DFT results

Within r2SCAN+rVV10, Li3LuF6 (C2/m, monoclinic) is found to have a static permittivity of 8. Ni3GeSb (P-6m2, hexagonal) was studied in r²SCAN, where its energy of formation equals -0.2 eV per atom. Mg2SnO4 (magnesium orthostannate) (R3m, rhombohedral) was studied in r²SCAN, where its density equals 4.82 g/cm³, its energy above competing phases equals 75 meV/atom and its cohesive energy equals 5.01 eV/atom. Experimentally, Mg2SnO4 (Fd-3m) has a density of 4.74 g/cm³. Au2S (digold sulfide) (Pn-3m, cubic) was studied in r²SCAN, where its density equals 9.62 g/cm³, its energy above competing phases equals -37 meV/atom and its cohesive energy equals 3.38 eV/atom. Measurements on it find a density of 11 g/cm³ (cubic, 298 K). CdAs2 (cadmium diarsenide) (I4_122, tetragonal) (temperature: 300, doping: 18) was studied in r²SCAN, where its conductivity mass with 10¹⁸ electrons per cm³ at 300 K equals 0.22 mₑ, its complexity factor with 10¹⁸ electrons per cm³ at 300 K equals 1.8, its peak power factor with electrons at 300 K for 10 fs along the best axis equals 7.9 μW/(cm K²), its conductivity mass with 10¹⁸ holes per cm³ at 300 K equals 0.54 mₑ, its complexity factor with 10¹⁸ holes per cm³ at 300 K equals 2.6 and its peak power factor with holes at 300 K for 10 fs along the best axis equals 17.6 μW/(cm K²). Ni3In2Sb (P-6m2, hexagonal) was studied in r²SCAN, where its net moment equals 0.0 μB per atom. Within r²SCAN, Sr2Cu2CoO2Se2 (I4/mmm) is found to have a largest atomic moment of 2.39 μB and a magnetisation of 0.00 T. TiSb2O5 (Pbcn, orthorhombic) was studied in HSE06, where its calculated band gap equals 1.9 eV. Cs2CuVS4 (Fddd, orthorhombic) was studied in r2SCAN+rVV10, where its density equals 3.69 g/cm³, its energy above competing phases equals -23 meV/atom and its cohesive energy equals 4.12 eV/atom. ThWB4 (Cmmm, orthorhombic) was studied in r²SCAN, where its energy of formation equals -0.6 eV per atom. AcTc4Si2 (Cmmm) was studied in r²SCAN, where its calculated band gap equals 0.0 eV. Within r2SCAN+rVV10, CaLu2Te4 (P2/m) is found to have a hole mass in the heaviest direction of 1.06 mₑ, a holes' distance to the next band at their edge of 0.02 eV, an electrons' least distance to the next band, among the states near their edge of 1.42 eV and a holes' least distance to the next band, among the states near their edge of 0.01 eV.